Calculated properties

## amorphous Al<sub>2</sub>O<sub>3</sub>/amorphous InGaZnO<sub>4</sub> heterostructure, Al atom (bonded to 4 O at 1.76 to 1.81 Å; 3.1 Å from the defect's centre; 1.2 Å into the amorphous Al2O3 from the interface) at an O vacancy (charge 0; 2.0 Å into the amorphous Al2O3 from the interface) in a stack
HSE06 ΔSCF results
remark: atoms' shifts narrowly missed their lab check; one small model of the interface; includes a wider rearrangement of the stack; the frozen core made Al's shifts 12% off in test molecules; not converged with the cell's size
aluminum 2p binding energy minus its average over the interior of the amorphous Al<sub>2</sub>O<sub>3</sub> lacking the defect: 0.45 eV

## single Ru atom adsorbed on the bare (001) surface of W<sub>2</sub>N in the tetragonal β-Mo<sub>2</sub>N structure
rev-vdW-DF2 results
remark: the same calculation in r2SCAN+rVV10 missed its lab check on metal adatoms; the adatom is metastable, as it's lower once it enters or rearranges the surface; the surface is metastable, as it has a lower form
adatom adsorption energy, E<sub>ads</sub> = E(slab+atom) − E(slab) − E(atom): -6.153 eV

## inward diffusion of N at the Ir(100) surface, 1.7 N atoms/nm², from its most stable site on the surface to that up to 2.15 Å deep
rev-vdW-DF2 results
remark: the real surface reconstructs, unlike this one
ZPE-uncorrected overall barrier: 2.54 eV

## amorphous Al<sub>2</sub>O<sub>3</sub> surface bearing 7.2 OH groups per nm², dicarbonyl(cyclopentadienyl)cobalt adsorbed, simulation cell cross-section 1.11 nm²
optB88-vdW//r2SCAN+rVV10 results
remark: not checked against measurements; includes a surface proton's move; one patch of a glass that a learned potential made; the slab has a lower form
molecular adsorption energy (negative if bound): -0.97 eV

## initially bare Si0.5Ge0.5(100), with buckled dimers (p(2×2)), after adsorbing 1.6 Br per nm², 1.23 nm^2 surface supercell
r2SCAN+rVV10 results
remark: from a provisional projection; one random arrangement of the alloy
bond-averaged ICOHP before surface treatment for the surviving backbonds to Ge and Si of a surface Si atom to which the treatment attaches 1 Br: -5.56 eV
average ICOHP per intact back bond to Ge or Si on the modified surface, for surface Si coordinated by 1 added Br: -5.12 eV

## single Br dopant replacing a host atom 2.2 Å under the Nb(110) surface
RPBE on rescaled rev-vdW-DF2 geometries results
remark: the same calculation in rev-vdW-DF2 missed its lab check on pure metals
ΔE for host + HBr(g) → host with Br replacing one Nb + ½ H<sub>2</sub>(g) + Nb(s): 2.73 eV
energy change on moving the impurity to this site from an equivalent site 4.6 Å below the surface: 0.53 eV

## HfO<sub>2</sub>(-111) (monoclinic, hydroxylated, 2.3 terminal OH nm⁻² + 2.3 bridging OH nm⁻²), N atom (bonded to H, N and C; donating an H bond to O) of intact adsorbed benzotriazole, adsorbate coverage of 0.76 per nm²
PBEsol ΔSCF on r2SCAN+rVV10 geometries results
remark: not checked against measurements
core-level N 1s binding-energy shift (relative to N bonded to H, C and N in gaseous benzotriazole): -1.09 eV

## a-InGaZnO<sub>4</sub> at a low density of 4.75 g/cm³, Ga atom (neighbours O at 1.82, 1.82 and 1.88 Å; nearest metal In at 3.14 Å; 1.74 Å from the defect) with the most spin in its sphere at an O vacancy (charge +1; the missing O was bonded to 2 In and 1 Ga; nearest metals Ga at 1.7 Å, In at 2.3 Å, In at 2.3 Å, Ga at 3.3 Å and Zn at 3.3 Å)
HSE06 on r2SCAN geometries results
remark: not checked against measurements; a learned potential made the glass; this method's Ga and In couplings were 30 to 70% too small in two measured radicals; the isotropic part lacks core polarization; this form is never the stable one in HSE06
A<sub>iso</sub>(⁶⁹Ga): 2036 MHz
smallest-magnitude principal value of the ⁶⁹Ga hyperfine tensor: 1978 MHz
intermediate-magnitude principal value of the ⁶⁹Ga hyperfine tensor: 1980 MHz
⁶⁹Ga HFC tensor principal value of greatest magnitude: 2150 MHz